First-principles data

At the r2SCAN level, the (10-12) surface of BaCu$_2$GeS$_4$ (P3$_1$21, trigonal) (CuS$_2$-terminated, with Ge beneath) shows a tensile surface stress averaged over directions of 0.0 N/m.
At the r2SCAN level, the (010) surface of Ca$_2$AuSi$_2$ (C2/m, monoclinic) (Ca$_2$AuSi$_2$-terminated, with Ca$_2$AuSi$_2$ beneath) shows a tensile surface stress averaged over directions of 0.7 N/m.